We ran PBE on B1 scandium monoantimonide (-2% uniaxial strain along [001]) and found that its average DOS within approximately ±0.2 eV of the Fermi level is 0.181 states/eV per atom and its Fermi velocity averaged over the Fermi surface is 7.120 10⁵ m/s.

When B2 CdAg is calculated with r2SCAN, the average DOS within approximately ±0.2 eV of the Fermi level is 0.241 states/eV per atom and the Fermi velocity averaged over the Fermi surface is 16.16 10⁵ m/s.

When Ti2InN MAX phase is calculated with PBEsol, the average DOS within approximately ±0.2 eV of the Fermi level is 0.563 states/eV per atom.

We ran WC on ordered AuCl0.5Br0.5 (P4/mmm) (remark: doubtful) and found that its average DOS within approximately ±0.2 eV of the Fermi level is 0.243 states/eV per atom.

We ran revPBE on Ti2Ga2SnGe (P4mm) (-3.6% biaxial strain in the (001) plane) and found that its average DOS within approximately ±0.2 eV of the Fermi level is 0.511 states/eV per atom.

We ran PBEsol on Hf2ZrMoN4 (P4mm) and found that its average DOS within approximately ±0.2 eV of the Fermi level is 0.455 states/eV per atom.

When TaMoS2Se2 (P3m1) (at 1.5 GPa) is calculated with PBE+D3(BJ), the average DOS within approximately ±0.2 eV of the Fermi level is 0.438 states/eV per atom.

We ran MS2 on Hf2CoNi2Si4 (Imm2) and found that its average DOS within approximately ±0.2 eV of the Fermi level is 0.634 states/eV per atom.

We ran PBE on Ta2Mo3Co3 (Amm2) (at 9 GPa) and found that its average DOS within approximately ±0.2 eV of the Fermi level is 1.210 states/eV per atom.

We ran PBE on TaMo2N3 (P-3m1) (at 3 GPa) and found that its average DOS within approximately ±0.2 eV of the Fermi level is 0.562 states/eV per atom.

We ran r2SCAN on Nb5Te4 (I4/m) (on the lattice of Nb5Se4) and found that its average DOS within approximately ±0.2 eV of the Fermi level is 0.531 states/eV per atom.

When L12 MnPd3 (Pm-3m) is calculated with PBEsol, the average DOS within approximately ±0.2 eV of the Fermi level is 0.999 states/eV per atom, the Fermi velocity averaged over the Fermi surface is 3.152 10⁵ m/s, the spin polarisation near the Fermi level is -1.60 %, the Voigt–Reuss–Hill shear modulus is 71.64 GPa, the Young's modulus E in the Hill approximation is 189.8 GPa and the C11 is 236.8 GPa.

When WC-type molybdenum monophosphide (+1.2% uniaxial strain along [11-20]) is calculated with LDA, the average DOS within approximately ±0.2 eV of the Fermi level is 0.415 states/eV per atom and the Fermi velocity averaged over the Fermi surface is 5.952 10⁵ m/s.

When BePd (Pm-3m) (on the lattice of BeNi) is calculated with PBEsol, the average DOS within approximately ±0.2 eV of the Fermi level is 0.264 states/eV per atom and the Fermi velocity averaged over the Fermi surface is 6.774 10⁵ m/s.

When CuInSn (P3m1) (on the lattice of AgInSn) is calculated with PBE, the average DOS within approximately ±0.2 eV of the Fermi level is 0.482 states/eV per atom and the Fermi velocity averaged over the Fermi surface is 9.205 10⁵ m/s.

When η2-AlCu (+1.2% biaxial strain in the (100) plane) is calculated with AM05, the average DOS within approximately ±0.2 eV of the Fermi level is 0.215 states/eV per atom.

When La2CoSnO6 (P4/mmm) is calculated with PBEsol (remark: doubtful: the k-mesh, or the interpolation on it, may be too coarse), the average DOS within approximately ±0.2 eV of the Fermi level is 0.163 states/eV per atom and the spin polarisation near the Fermi level is -13.96 %.

When Pt6PbSb (P4/mmm) is calculated with vdW-DF2, the average DOS within approximately ±0.2 eV of the Fermi level is 0.546 states/eV per atom.

When Ba3Hf3Al2N2 (P-4m2) is calculated with PBEsol, the average DOS within approximately ±0.2 eV of the Fermi level is 0.672 states/eV per atom.

We ran LDA on Ni2NF (P-4m2) (remark: doubtful) and found that its average DOS within approximately ±0.2 eV of the Fermi level is 0.373 states/eV per atom.

When PtSeTe (P3m1) (at 0.5 GPa) is calculated with rVV10, the average DOS within approximately ±0.2 eV of the Fermi level is 0.351 states/eV per atom and the Fermi velocity averaged over the Fermi surface is 4.915 10⁵ m/s.

When MnP-type platinum monosilicide (at 1.5 GPa) is calculated with PBEsol, the average DOS within approximately ±0.2 eV of the Fermi level is 0.230 states/eV per atom.

When In3Bi (Fm-3m) (on the lattice of Li3Bi) is calculated with RPBE (remark: doubtful), the average DOS within approximately ±0.2 eV of the Fermi level is 0.533 states/eV per atom and the Fermi velocity averaged over the Fermi surface is 10.88 10⁵ m/s.

We ran r²SCAN+rVV10 on D022 hafnium trialuminide and found that its average DOS within approximately ±0.2 eV of the Fermi level is 0.295 states/eV per atom and its Fermi velocity averaged over the Fermi surface is 6.946 10⁵ m/s.